Simulation summary

Within PBEsol, the (112̄0) surface of W₂MoN₃ [P6̄m2] (d_slab = 5.7 Å) is found to have a nearest-neighbor distance averaged over all atoms of 2.079 Å, a film thickness (nucleus to nucleus) of 4.117 Å and a minimum distance between any two atoms of 2.041 Å.

A 2D sheet of arsenic mononitride [Cmc2₁] (1 layer thick) was studied in rev-vdW-DF2, where its nearest-neighbor distance averaged over all atoms equals 1.907 Å, its separation of the outermost nuclei along the surface normal equals 2.173 Å, its unit cell dimension a equals 2.972 Å and its lattice constant b equals 3.980 Å.

Within PBEsol, the (112̄0) surface of In₅PAsSb₃ [R3m] (d_slab = 8.9 Å) is found to have a nearest-neighbor distance averaged over all atoms of 2.674 Å, a film thickness (nucleus to nucleus) of 7.713 Å and a minimum distance between any two atoms of 2.521 Å.

Within PBEsol, the (11-20) surface of Ti2Co2NiSi4 [P3m1] (5.6 Å film) is found to have a nearest-neighbor distance averaged over all atoms of 2.296 Å, a film thickness (nucleus to nucleus) of 4.399 Å and a minimum distance between any two atoms of 2.216 Å.

Within PBE, a thin film exposing the (001) face of iron monoboride (approximately 7 Å thick, with Al on the outermost B sites) is found to have a nearest-neighbor distance averaged over all atoms of 2.044 Å, a separation of the outermost nuclei along the surface normal of 7.383 Å and a distance from a substituted site to the nearest host atom in the film of 2.341 Å.

Within PBEsol, the (001) surface of manganese disulphide [Pa3̄] (d_slab = 5.4 Å) is found to have a nearest-neighbor distance averaged over all atoms of 2.212 Å, a film thickness (nucleus to nucleus) of 4.249 Å and a minimum distance between any two atoms of 2.206 Å.

A 2D sheet of Pd₅AlI₂ [I4/mmm] (2 ML) was studied in PBE+D3(BJ), where its nearest-neighbor distance averaged over all atoms equals 2.696 Å, its separation of the outermost nuclei along the surface normal equals 17.00 Å and its avg. interlayer spacing equals 9.673 Å.

Within PBE, the (101̄0) surface of Zr₂AlN MAX phase (d_slab = 14.1 Å) is found to have a nearest-neighbor distance averaged over all atoms of 2.409 Å, a film thickness (nucleus to nucleus) of 12.64 Å and a minimum distance between any two atoms of 2.199 Å.

Within PBEsol, the (112̄0) surface of FeCo₂Ni₄ [R3̄m] (d_slab = 4.9 Å) is found to have a nearest-neighbor distance averaged over all atoms of 2.366 Å, a film thickness (nucleus to nucleus) of 3.700 Å and a minimum distance between any two atoms of 2.350 Å.

The (100) surface of Si₂CGe [Pmn2₁] (d_slab = 8.4 Å) was studied in PBE, where its nearest-neighbor distance averaged over all atoms equals 2.003 Å, its film thickness (nucleus to nucleus) equals 8.172 Å and its minimum distance between any two atoms equals 1.789 Å.

Within PBE, the (112̄0) surface of AuSbTe₂ [R3m] (d_slab = 8.3 Å) is found to have a nearest-neighbor distance averaged over all atoms of 2.743 Å, a film thickness (nucleus to nucleus) of 8.492 Å and a minimum distance between any two atoms of 2.614 Å.

The (010) surface of Pt2AuAg [C2/m] (8.4 Å film) was studied in PBEsol, where its nearest-neighbor distance averaged over all atoms equals 2.693 Å, its film thickness (nucleus to nucleus) equals 7.134 Å and its minimum distance between any two atoms equals 2.616 Å.

Within PBEsol, the (11-20) surface of GaInAsSb [P3m1] (4.3 Å film) is found to have a nearest-neighbor distance averaged over all atoms of 2.508 Å, a film thickness (nucleus to nucleus) of 2.765 Å and a minimum distance between any two atoms of 2.425 Å.

Within PBE, the (101) surface of alpha-cristobalite-like carbon dioxide (d_slab = 9.9 Å) is found to have a nearest-neighbor distance averaged over all atoms of 1.308 Å, a film thickness (nucleus to nucleus) of 9.693 Å and a minimum distance between any two atoms of 1.177 Å.

Within r2SCAN+D3(BJ), a 2D sheet of GeAsSe [Pnna] (3 ML) is found to have a nearest-neighbor distance averaged over all atoms of 2.391 Å, a separation of the outermost nuclei along the surface normal of 15.35 Å and an avg. interlayer spacing of 5.994 Å.

The (112̄0) surface of WMoN₂ [P3m1] (d_slab = 7.3 Å) was studied in PBEsol, where its nearest-neighbor distance averaged over all atoms equals 1.975 Å, its film thickness (nucleus to nucleus) equals 6.162 Å and its minimum distance between any two atoms equals 1.921 Å.

Within PBE, the (110) surface of titanium(III) nitride (d_slab = 6.0 Å) is found to have a nearest-neighbor distance averaged over all atoms of 2.010 Å, a film thickness (nucleus to nucleus) of 4.436 Å and a minimum distance between any two atoms of 1.975 Å.

The (112̄0) surface of CoPtSi₄ [R3̄m] (d_slab = 3.9 Å) was studied in PBE, where its nearest-neighbor distance averaged over all atoms equals 2.302 Å, its film thickness (nucleus to nucleus) equals 2.026 Å and its minimum distance between any two atoms equals 2.257 Å.

Within PBEsol, the (0001) surface of α-quartz silicon(IV) oxide [P3₂21] (d_slab = 5.4 Å) is found to have a nearest-neighbor distance averaged over all atoms of 1.578 Å, a film thickness (nucleus to nucleus) of 4.479 Å and a minimum distance between any two atoms of 1.525 Å.

Within PBE+D3(BJ), a 2D sheet of 10H-plumbous iodide [P3m1] (3 ML) is found to have a nearest-neighbor distance averaged over all atoms of 3.241 Å, a separation of the outermost nuclei along the surface normal of 17.77 Å and an avg. interlayer spacing of 6.988 Å.

A 2D sheet of Ga₂TeSe [Cm] (1 layer thick) was studied in r2SCAN+D3(BJ), where its nearest-neighbor distance averaged over all atoms equals 2.484 Å, its separation of the outermost nuclei along the surface normal equals 5.090 Å, its unit cell dimension a equals 3.932 Å and its lattice constant b equals 22.80 Å.

The (001) surface of NiCu2 [I4/mmm] (5.3 Å film) was studied in PBEsol, where its nearest-neighbor distance averaged over all atoms equals 2.455 Å, its film thickness (nucleus to nucleus) equals 3.409 Å and its minimum distance between any two atoms equals 2.455 Å.

Within PBEsol, the (112̄0) surface of PtSeTe [P3m1] (d_slab = 5.9 Å) is found to have a nearest-neighbor distance averaged over all atoms of 2.510 Å, a film thickness (nucleus to nucleus) of 3.736 Å and a minimum distance between any two atoms of 2.427 Å.

A thin film exposing the (101̄0) face of gallium monophosphide (approximately 10 Å thick, with N on the outermost P sites) was studied in PBEsol, where its nearest-neighbor distance averaged over all atoms equals 2.127 Å, its separation of the outermost nuclei along the surface normal equals 6.517 Å and its distance from a substituted site to the nearest host atom in the film equals 1.834 Å.

Within rev-vdW-DF2, a 2D sheet of MnNi₂Cl₆ [C2/m] (2 ML) is found to have a nearest-neighbor distance averaged over all atoms of 2.404 Å, a separation of the outermost nuclei along the surface normal of 8.594 Å and an avg. interlayer spacing of 5.789 Å.

The (0001) surface of 4H-copper (d_slab = 6.3 Å) was studied in PBE, where its nearest-neighbor distance averaged over all atoms equals 2.551 Å, its film thickness (nucleus to nucleus) equals 4.143 Å and its minimum distance between any two atoms equals 2.551 Å.

Within PBEsol, the (110) surface of LiAgTe [F4̄3m] (d_slab = 4.6 Å) is found to have a nearest-neighbor distance averaged over all atoms of 2.725 Å, a film thickness (nucleus to nucleus) of 2.711 Å and a minimum distance between any two atoms of 2.723 Å.

The (001) surface of rock-salt lead monoselenide (d_slab = 12.4 Å) was studied in PBE, where its nearest-neighbor distance averaged over all atoms equals 2.892 Å, its film thickness (nucleus to nucleus) equals 9.248 Å and its minimum distance between any two atoms equals 2.879 Å.

The (101̄0) surface of tantalum(IV) carbide [P6₃mc] (d_slab = 14.7 Å) was studied in PBEsol, where its nearest-neighbor distance averaged over all atoms equals 2.044 Å, its film thickness (nucleus to nucleus) equals 13.70 Å and its minimum distance between any two atoms equals 1.965 Å.

The (11-20) surface of wurtzite AlN [P63mc] (7.8 Å film) was studied in PBEsol, where its nearest-neighbor distance averaged over all atoms equals 1.841 Å, its film thickness (nucleus to nucleus) equals 6.218 Å and its minimum distance between any two atoms equals 1.792 Å.

Within PBEsol, the (110) surface of fluorite-type cobalt disilicide (d_slab = 3.8 Å) is found to have a nearest-neighbor distance averaged over all atoms of 2.264 Å, a film thickness (nucleus to nucleus) of 2.015 Å and a minimum distance between any two atoms of 2.264 Å.

The (010) surface of PtPdTe₄ [P2₁/c] (d_slab = 9.9 Å) was studied in PBEsol, where its nearest-neighbor distance averaged over all atoms equals 2.682 Å, its film thickness (nucleus to nucleus) equals 8.390 Å and its minimum distance between any two atoms equals 2.657 Å.